Computed values

1. alpha-alumina (space group R-3c), substitutional Zn on the Al site, charge 0, spin 1/2, about C1 symmetry, nucleus: O with 4 Al at 1.86 to 1.99 Å, 2.65 Å from the atom with the most spin: HSE06 p-orbital spin population in the atom's PAW sphere 0.036 electrons